Simulation summary

NiIrZnIn (F-43m, cubic) | DFT-r2SCAN | real permittivity ε′ at 633 nm: -4.5 | imaginary dielectric function ε2(633 nm): 17